reaction CoOI2(g) + e⁻ → CoI2⁻(g) + O(g) | PBE0-D3(BJ)//ωB97X-D3(BJ) (remark: not checked against measurements; a ground state's spin is unsure; an electronic state is unsure) | thermochemical threshold energy at 0 K -0.86 eV
SiO2 on (001) silicon, Si dangling bond (backed by three Si, a model of the Pb1 centre) with added H near the interface, 0.7 Å into the Si from interface 2 | HISS (remark: one site in one model; a lower structure may be missing; the same calculation in HSE06 missed its lab check) | binding energy (positive if bound) relative to a free H atom (charge 0 before and after) 3.54 eV | binding energy (positive if bound) relative to a free H atom (Fermi level at the VBM of Si) 3.54 eV | binding energy (positive if bound) relative to a free H atom (Fermi level at mid-gap of Si) 3.54 eV | binding energy (positive if bound) relative to a free H atom (Fermi level at the CBM of Si) 3.42 eV
non-defect Hf-O bond near the interface of a-In2O3 covered by a-HfO2, 1.5 Å into the amorphous HfO2 from interface 2, total charge 0, reaction: Hf-O + H2O → Hf-OH + H-O | HSE06 + transition-state theory with a kT/h prefactor (remark: one path at one site in one model; the bonds that change differ from those named; not checked against measurements) | log10 of the zero-point-corrected forward rate per second (at 125 °C) 1.9 | log10 of the zero-point-corrected forward rate per second (at 400 °C) 6.6 | log10 of the zero-point-corrected reverse rate per second (at 125 °C) 9.2 | log10 of the zero-point-corrected reverse rate per second (at 400 °C) 10.9
Hf0.5Zr0.5O2:Ti (6.25 cat%) in the monoclinic P21/c phase, clamped to the polar phase's (001) plane at -2% biaxial strain, in its own lowest orientation, one quasi-random Hf15Zr15Ti2O64 cell | r2SCAN+rVV10 | effective coordination number of Ti 5.9 | mean bond length of Ti 2.000 Å | effective coordination number of Hf 6.7 | mean bond length of Hf 2.109 Å | effective coordination number of Zr 6.6 | mean bond length of Zr 2.119 Å
SiH2SiH2/CoSi(100) adsorption system (Co/Si-terminated, precovered with 12.8 Si atoms nm⁻²), 1.17 nm² cell | rev-vdW-DF2 (remark: the surface itself rearranges) | net Bader charge on the adsorbate 0.05 e | work function change on adsorption 0.14 eV | highest harmonic wavenumber of the adsorbate 2122 cm-1
monoclinic zirconia [P21/c], Sb-on-Zr substitution, charge 0, spin 1/2, about C1 symmetry, nucleus: O with 3 Zr at 2.15 to 2.23 Å and 1 Sb at 2.30 Å, 2.3 Å from the atom with the most spin | PBEsol on HSE06 geometries (remark: this charge is never the stable one) | isotropic ¹⁷O hyperfine coupling a -73.0 MHz | axial ¹⁷O hyperfine coupling b (A∥ = a + 2b) -17.3 MHz | quadrupole coupling eQVzz/h of ¹⁷O -2.17 MHz | net spin on the atom (in its Voronoi cell) 0.121 electrons
monoclinic hafnium oxide, B-on-Hf substitution, net spin 1 μB at charge 0 and 0 μB at charge -1 | HISS (remark: it has rearranged away from the named sites; the host also self-traps holes; such values missed their lab check) | vertical photoionization energy (hole release from charge 0) 2.93 eV
MoO2(acac)2 adsorbed on Mo(110), acac: acetylacetonate | rev-vdW-DF2 (remark: this method missed its lab check on binding energies; some starts fell apart, so it may be short-lived) | harmonic free energy of adsorption at 10 Pa (200 °C) -4.35 eV | harmonic free energy of adsorption at 10 Pa (300 °C) -3.99 eV | harmonic free energy of adsorption at 10 Pa (400 °C) -3.64 eV
tungsten [Im-3m], [1-10] step on the (110) surface, unreconstructed, one layer high, from the vicinal (9 9 -2) surface with terraces 14.2 Å wide, for the W atom with 7 neighbours within 3.28 Å | DFT-PBEsol | outward displacement from the bulk site (normal to the vicinal surface) -0.22 Å | mean change in its bond lengths from the bulk -4.1 % | centre of its occupied d states (relative to the Fermi level) -2.13 eV
La4B2CI5 [C2/m], r2SCAN structure, axes b < c < a | LAK (remark: without dispersion, so weakly bound layers or chains may lie too far apart) | mean Fermi velocity 5.52 ×10⁵ m/s
InP [F-43m], B on In's site at the intrinsic stacking fault on (111), charge 0 | r2SCAN (VASP) (remark: not checked against measurements; no larger than its uncertainty) | change in the fault energy per 1% of sites (of the In sites, estimated for a dilute random solution) 0.1 mJ/m²
pristine TiN(100), ordered monolayer of the alkyne C6H10 (R-C≡CH → RCC* + ½ H2, R = butyl), 3.74 molecules per nm², 1 per cell | r2SCAN+rVV10 on rev-vdW-DF2 geometries (remark: not checked against measurements) | reaction energy per molecule (from the uncoated surface and the gas, negative if favourable) -0.88 eV | work function of the uncoated surface 2.79 eV
aqueous-phase Si–Si bond scission by water (aided by NH3) in the SiH(SiH3)2-SiH3 cluster model of Si, 3 further explicit waters, etchant at 1 mol/L, associative path | PBE0-D3(BJ)/SMD//B3LYP-D4 (remark: this method missed its lab check; the change with temperature is unreliable) | log10 of the Eyring rate per bond in s⁻¹ (80 °C, 1 mol/L of etchant) -3.4
gas-phase reaction MoOCl4 + SiH(OSiH3)3 → MoH(O)Cl3 + SiCl(OSiH3)3, second reactant: a molecular model of a hydride; surface modeled: silica | ωB97M-V//ωB97X-D3(BJ) | Eckart tunneling factor at the highest transition state (100 °C) 1 | Eckart tunneling factor at the highest transition state (200 °C) 1 | Eckart tunneling factor at the highest transition state (300 °C) 1 | Eckart tunneling factor at the highest transition state (400 °C) 1
gaseous BCl2Br, name: bromodichloroborane | PBE0-D3(BJ)//ωB97X-D3(BJ) (remark: not checked against measurements) | adiabatic electron affinity 0.72 eV | anion vertical detachment energy 1.90 eV
Rh2B [Pnma], r2SCAN structure, axes b < a < c | r2SCAN + Boltzmann transport with a constant mean free path (remark: not checked against measurements) | transverse orbital magnetoresistance Δρ/ρ (averaged over three axes, with field times mean free path at 100 T nm) 2.6 % | transverse orbital magnetoresistance Δρ/ρ (averaged over three axes, with field times mean free path at 1000 T nm) 53 % | longitudinal orbital magnetoresistance Δρ/ρ (averaged over three axes, with field times mean free path at 100 T nm) 1.2 % | longitudinal orbital magnetoresistance Δρ/ρ (averaged over three axes, with field times mean free path at 1000 T nm) 18 %
NMe3 adsorbed on amorphous SiO2 with 4.1 OH per nm², coverage 0.69 per nm², intact | r2SCAN+rVV10 (remark: one small patch, and a learned potential made the glass; the surface is metastable, as it has a lower form; at best metastable, as a reacted form is lower in r2SCAN+rVV10) | net Bader charge on the adsorbate 0.14 e | vacuum level shift on adsorption -0.53 eV
a Si dangling bond (backed by three C) near the interface of nitrided SiO2 on the polar faces of 4H-SiC, 0.7 Å into the 4H-SiC from interface 1, the Si face, (0001), of 4H-SiC against nitrided SiO2, total charge 0, reaction: Si-H + H2O → Si-OH + H2 | r2SCAN + harmonic transition-state theory (remark: one path at one site in one model; only H's modes are counted, with one too many at the saddle; no tunnelling; not checked against measurements) | kinetic isotope effect on the forward rate, hydrogen over deuterium (at 125 °C) 1.3 | kinetic isotope effect on the forward rate, hydrogen over deuterium (at 400 °C) 1.2 | kinetic isotope effect on the reverse rate, hydrogen over deuterium (at 125 °C) 0.4 | kinetic isotope effect on the reverse rate, hydrogen over deuterium (at 400 °C) 0.8
Zr-doped InGaZnO4 (R3m, 11.1% of Ga sites substituted, 1.4×10²¹ cm⁻³), crystal with Ga and Zn in separate layers, periodic array of neutral dopants, at the undoped r2SCAN lattice, no spin-orbit coupling | TASK on r2SCAN geometries (remark: the same calculation in HSE06 missed its lab check) | rise of the absorption edge (undoped host with as many electrons in rigid bands) 1.265 eV | optical effective mass (undoped host with as many electrons in rigid bands) 0.476 m_e | unscreened plasma energy (undoped host with as many electrons in rigid bands) 1.99 eV
tetragonal (P42/nmc) HfO2 with Y on 12.5% of the cation sites and compensating vacancies on 3.12% of the O sites, with the dopants clustered on neighbouring sites, stress-free, Hf28Y4O62 cell | r2SCAN+rVV10 | effective coordination number of Y 6.9 | mean bond length of Y 2.288 Å | effective coordination number of Hf 6.7 | mean bond length of Hf 2.141 Å | effective coordination number of O 3.4 | mean bond length of O 2.153 Å
Al at an Ni site in a-Ni60Nb40, mean over sites | RPBE on r2SCAN geometries (remark: not checked against measurements; a learned potential made the glass; only 1 site gave a value; sites were chosen for an easy hop of the host's atom) | binding energy to a neighbouring Ni vacancy (positive if they attract) 0.05 eV | barrier to hop into a neighbouring Ni vacancy 0.03 eV
the gas-phase dissociative electron attachment e⁻ + TeH(OEt) → TeH⁻ + OEt | CCSD(T)//ωB97X-D3(BJ) (remark: not checked against measurements; a structure keeps a stray imaginary mode) | thermochemical threshold energy at 0 K 0.09 eV
NH2⁻ + V(NH2)2 fragmentation channel in DEA to gaseous V(NH2)3 | r2SCAN-D4//ωB97X-D3(BJ) (remark: not checked against measurements) | thermochemical threshold energy at 0 K 2.88 eV
HZO [Pc], Cu-on-Hf substitution, polar orthorhombic phase, Hf and Zr in alternate (001) planes, charge +2, spin 3/2, about C1 symmetry, nucleus: Cu with 4 O at 1.80 to 1.87 Å, part of the defect, 2.78 Å from the atom with the most spin | DFT-HSE06 (remark: transition-metal guests' couplings missed their lab check; a lower, rearranged state exists) | principal ⁶³Cu hyperfine value (smallest in size) -2.74 MHz | principal ⁶³Cu hyperfine value (middle in size) -6.02 MHz | principal ⁶³Cu hyperfine value (largest in size) -6.90 MHz | core-polarization part of the isotropic ⁶³Cu hyperfine coupling -0.20 MHz
HI–ScSi(010) adsorption system (scandium/silicon surface termination, Miller indices in the c < a < b setting) | detailed balance with unit sticking on optB88-vdW//rev-vdW-DF2 (remark: the same calculation in rev-vdW-DF2 missed its lab check on binding energies) | log10 of the desorption rate constant in s⁻¹ (200 °C) 7.4 | log10 of the desorption rate constant in s⁻¹ (300 °C) 8.6 | log10 of the desorption rate constant in s⁻¹ (400 °C) 9.5
reaction Al(C2H5)(Cp)* → Al(C2H5)* + (Cp)* on Al-terminated γ-TiAl(110) | r2SCAN+rVV10//rev-vdW-DF2 (remark: this method puts whole depositions too far uphill; the slab's lower magnetic state isn't used) | reaction energy (each species adsorbed separately) -0.17 eV
the aqueous equilibrium [Cu(H2O)6]²⁺ + C5H7NO4²⁻ ⇌ [Cu(C5H7NO4)(H2O)3] + 3 H2O, ligand, in any protonation state: L-glutamate | ωB97M-V/SMD//B3LYP-D4 with no outer waters (remark: this method missed its lab check; the method's mean absolute error on like measurements is 8.1 log units) | log10 of the binding constant at 25 °C 22.9 | standard Gibbs energy of reaction at 25 °C -130.5 kJ/mol
Zr5Pt3 [P63/mcm], r2SCAN structure | HSE06 + Boltzmann transport with a constant mean free path (remark: the same calculation in r2SCAN missed its lab check; may not be converged; so anisotropic that a polycrystal's value can lie far from the mean) | ordinary weak-field Hall coefficient at 295 K (negative if electron-like) (field along a) 2.61 ×10⁻¹⁰ m³/C | ordinary weak-field Hall coefficient at 295 K (negative if electron-like) (field along c) -4.04 ×10⁻¹⁰ m³/C | ordinary weak-field Hall coefficient at 295 K (negative if electron-like) (averaged over directions) 0.394 ×10⁻¹⁰ m³/C
gaseous Hf(N(CH3)2)4 | PBE0-D3(BJ) | Hf-N distance (centre to ligand) 2.036 Å | intrinsic atomic orbital charge on the central Hf 1.38 e | Bader charge on the central Hf 2.45 e
amorphous In-Ga-Zn oxide (In:Ga:Zn = 3:2:1), O atom (bonded to 3 In and 1 Ga; 3.46 Å from the defect) at an O vacancy (charge +2; the missing O was bonded to 2 In and 2 Ga; nearest metals In at 2.2 Å, Ga at 2.2 Å, Ga at 2.3 Å, In at 2.4 Å and In at 3.0 Å) | LAK on r2SCAN geometries (remark: such values missed their lab check; a learned potential made the glass; includes a lasting rearrangement of the glass) | quadrupole coupling C_Q of ¹⁷O -1.34 MHz
amorphous TiO2 surface bearing 4.1 OH groups per nm², reaction O-[C5H13O2Si]* + MoO2Cl2 → O-MoOCl2(O[C5H13O2Si])* at a full inhibitor layer of trimethoxy(propyl)silane (bound by Si(nPr)(OMe)3 + H* → SiC5H13O2* + CH4O; 2.0 per nm²), 1.46 nm² cell | HSE06-D3(BJ)//r2SCAN+rVV10 (remark: not checked against measurements; an unconfirmed saddle; one patch of a glass that a learned potential made) | transition-state energy (relative to the separated reactants) 0.56 eV | activation barrier (from the adsorbed state) 2.16 eV
CuAl2 [I4/mcm], free-standing 0.8 nm thick (100) film, 8 atomic layers, both faces Al-terminated and cut 1.09 Å above the next Al layer | RPBE on rescaled r2SCAN geometries | density of states at the Fermi level 0.238 states/(eV atom)